Simulation summary

| crystal | functional | longitudinal speed of sound in a polycrystal [km/s] | transverse speed of sound in a polycrystal [km/s] | elastic Debye temperature [K] |
|---|---|---|---|---|
| C15 Pd2Ca | PET-OMAD-S (machine-learned potential) | 4.546 | 2.290 | 289.9 |